Computed values

Formula, Case, Method, Remark, Molecular adsorption energy (negative if bound) [eV]
"amorphous SiO2 with a methylated surface, used as a model of SiOCH, having 2.8 Si-CH3 and 1.4 OH per square nanometer", "tricarbonyl(trimethylenemethane)ruthenium adsorbed on a full inhibitor layer of butyltrihydroxysilane (bound by Si(nBu)(OH)3 → SiC4H11O3* + H*; 2.8 per nm²), 1.45 nm² supercell", rev-vdW-DF2//r2SCAN+rVV10, not checked against measurements; one patch of a glass that a learned potential made; the slab may have a lower form, -0.55